formula & space group & case & method & remark & result \\
\hline
cubic ZrCoNiSn & F-43m & - & r2SCAN & - & DOS within ~0.2 eV of E$_F$ 0.938 states/eV per atom; average Fermi velocity 2.397 10⁵ m/s \\
NaAlP$_2$Se$_6$ & - & Al$_\text{Na}^{0}$ center in a sheet, 40-atom cell, from the pure elements & r2SCAN+D4 & doubtful: it includes the strain energy of another functional's geometry & formation energy 2.99 eV \\
MnRhNiAl & F-43m & (110) surface, 4.1 Å film & PBEsol & - & mean nearest-neighbour (NN) spacing 2.474 Å; distance between the top and bottom atomic planes of the slab 2.275 Å; minimum nearest-neighbour distance 2.464 Å \\
monoclinic Ir$_2$Co & C2/m & (100)-oriented surface, 18.6 Å film & HSE06 & - & net magnetic moment μ 1.00 μ_B/atom \\
monoclinic Au$_3$Ag$_4$Sn$_2$ & C2/m & - & HSE06 & - & DOS within ~0.2 eV of E$_F$ 0.286 states/eV per atom \\
tetragonal ZrMnPt$_2$ & I-4m2 & - & PET-OMat-S (machine-learned potential) & - & Hill shear modulus 65.28 GPa; aggregate Young's modulus Y (VRH) 170.4 GPa; elastic stiffness c11 220.7 GPa; elastic stiffness c12 153.6 GPa; elastic stiffness c13 103.2 GPa; elastic stiffness c33 179.6 GPa \\
tetragonal Ag$_5$InF$_8$ & I-4 & Vac$_\text{Ag}^{0}$ center (11-fold site), 28-atom cell, from the pure elements & r2SCAN & - & formation energy 0.90 eV \\
rhombohedral Sr$_8$Ir$_4$Co$_3$Pt & R3m & - & SevenNet-l3i5 (machine-learned potential) & - & elastic stiffness c11 86.91 GPa; elastic stiffness c12 57.57 GPa; elastic stiffness c13 0.89 GPa; elastic stiffness c33 2.83 GPa; elastic stiffness c44 0.19 GPa; largest normal-mode wavenumber at the simulation cell's Brillouin-zone center 246.0 1/cm \\